Computed values

We ran r²SCAN on AcNbO₄ (actinium niobium oxide) in I4₁/a and found that its second-order elastic constant C11 is 175 GPa, its second-order elastic constant C12 is 112 GPa, its second-order elastic constant C13 is 71.7 GPa, its second-order elastic constant C33 is 148 GPa, its second-order elastic constant C44 is 38.9 GPa and its second-order elastic constant C66 is 55.0 GPa. We ran r2SCAN+rVV10 on Sr5PbSe6 in C2/m and found that its E_above_hull is 6 meV/atom, its cohesive energy is 4.52 eV/atom, its density is 5.12 g cm⁻³ and its formation energy with SOC is -2.076 eV/atom. When ThAs8O18 in C2/c is calculated with HSE, the calculated Eg is 5.49 eV. When PbCrO₃ (lead chromium oxide) in Pm3̄m is calculated with r2SCAN+U, the ε2^inter(3 eV) is 4.1 and the ε2^inter(5 eV) is 10.